monoclinic Pd₂Pt₅Zn₂ intermetallic (C2/m) by DFT-r2SCAN => volume 14.8 A^3/atom
tetragonal ScNb₂Rh₉ intermetallic (P4/mmm) by DFT-r2SCAN => incompressibility 244 GPa
monoclinic V₂Rh₅Pt₅ intermetallic (C2/m) by DFT-r2SCAN => zz component of the V electric-field-gradient tensor in its principal axis system 0.91 ×10²¹ V/m², electric field gradient asymmetry η at the vanadium nucleus 0.19, unsigned quadrupole coupling constant (QCC) of V 1.15 MHz, highest NQR transition frequency for V 0.246 MHz
triclinic cesium tetradecahydrononaborate (CsB₉H₁₄) (P-1) by DFT-HSE06 => theoretical energy gap 4.73 eV
hexagonal magnesium cobalt telluride (Mg₆CoTe₂) (P-62m) by DFT-r2SCAN => theoretical energy gap 0.12 eV
Sc3MgCo2 (P4/mmm) by DFT-r2SCAN => absorptive part of the interband relative permittivity at 3 eV 13, absorptive part of the interband relative permittivity at 5 eV 7.8
YCrSnO6 (Cc) by r2SCAN+U => magnitude of ms(Cr) with SOC 1.06 μ_B, net spin magnetisation including spin-orbit coupling 1.00 μB per formula unit
monoclinic zinc beryllium chloride (ZnBe₂Cl₆) (C2/c) by DFT-r2SCAN => zz component of the Zn electric-field-gradient tensor in its principal axis system -1.13 ×10²¹ V/m², electric field gradient asymmetry η at the zinc nucleus 0.25, unsigned quadrupole coupling constant (QCC) of Zn 3.34 MHz, highest NQR transition frequency for Zn 0.991 MHz, zz component of the Be electric-field-gradient tensor in its principal axis system 0.069 ×10²¹ V/m², electric field gradient asymmetry η at the beryllium nucleus 0.97
BiCd4O(BO3)3 (Cm) by GW (G0W0 from r2SCAN) => theoretical minimum vertical gap between the valence and conduction bands 4.71 eV, quasiparticle renormalization factor Z at the VBM 0.78, quasiparticle weight at the conduction band minimum 0.83, theoretical band gap including spin-orbit coupling 3.88 eV, theoretical minimum direct band gap with spin-orbit coupling 4.42 eV
monoclinic MgCaSrSi₂O₇ (P2₁) by r2SCAN shifted to the HSE06 gap => long-wavelength refractive index 1.63, high-frequency relative permittivity 2.66, refractive index at a wavelength of 589 nm 1.65, birefringence Δn at long wavelengths 0.012, Δn at 589 nm 0.012, reciprocal dispersive power 66
K2Tl3Br5 (C2/m) by DFT-HSE06 => theoretical minimum vertical gap between the valence and conduction bands 3.35 eV, theoretical band gap including spin-orbit coupling 3.03 eV, theoretical minimum direct band gap with spin-orbit coupling 3.18 eV
tetragonal CuAuZn intermetallic (I4mm) by DFT-r2SCAN => average volume of copper atoms by Bader partitioning 11.9 Å³, average volume of gold atoms by Bader partitioning 19.2 Å³, average volume of zinc atoms by Bader partitioning 11.5 Å³
hexagonal manganese tin germanide (Mn₃Sn₂Ge) (P6/mmm) by DFT-r2SCAN => absorptive part of the interband relative permittivity at 3 eV 11, absorptive part of the interband relative permittivity at 5 eV 12
triclinic potassium peroxydisulfate (K₂S₂O₈) (P-1) by r2SCAN shifted to the HSE06 gap => long-wavelength refractive index 1.54, high-frequency relative permittivity 2.37, refractive index at a wavelength of 589 nm 1.55, birefringence Δn at long wavelengths 0.105, Δn at 589 nm 0.112, reciprocal dispersive power 73; vs measured: refractive index = 1.4669 (triclinic)
orthorhombic francium copper iodide (Fr₂CuI₅) (Fmmm) by r2SCAN+rVV10 => zz component of the Fr electric-field-gradient tensor in its principal axis system 6.01 ×10²¹ V/m², electric field gradient asymmetry η at the francium nucleus 0.27, zz component of the Cu electric-field-gradient tensor in its principal axis system -6.78 ×10²¹ V/m², electric field gradient asymmetry η at the copper nucleus 0.52, unsigned quadrupole coupling constant (QCC) of Cu 36.1 MHz, highest NQR transition frequency for Cu 18.8 MHz
orthorhombic Sc₆Co₂Pt intermetallic (Immm) by DFT-r2SCAN => density of states at the Fermi energy including spin-orbit interaction 0.70 per eV per atom, cohesive energy per atom with spin-orbit coupling (SOC) 4.72 eV/atom